DFT results

crystal	symmetry	case	functional	remark	result
In2Al3AsP4	R3m	-	HSE06	-	mean electron mass 0.35 m_e
W3Mo3Al2	Pmm2	-	HSE06	-	density of states within about 0.2 eV of the Fermi level 0.356 states/eV per atom
PdSe5	P2/m	-	r2SCAN	-	density 6.176 g/cm³; mean distance to the nearest neighbour 2.508 Å; lattice constant a 4.789 Å; lattice constant b 3.761 Å; lattice constant c 7.483 Å; β of the conventional cell 90.88 °
Zr6NiGa2	P-62m	at a pressure of 2 GPa	PBEsol	-	volume 19.0 Å³/atom
Rh3Au	Pm-3m	-	RPA@PBEsol	doubtful: it includes the strain energy of another functional's geometry	energy of formation 0.21 eV/atom
Zr4AuCu	I422	-	HSE06	-	calculated band gap 0.00 eV
zirconium germanate	I41md	using the ZrPbO4 cell parameters	r2SCAN+rVV10	-	calculated band gap 1.53 eV
Ge2Zn3O5	Cm	-	BEEF-vdW	-	calculated smallest direct gap 2.132 eV